{"compound": "gaseous ZrCpCl3⁻", "system": "doublet, anion of: trichloro(cyclopentadienyl)zirconium", "method": "ωB97X-D3(BJ)", "max ∠(Cl–Zr–Cp) [°]": 131}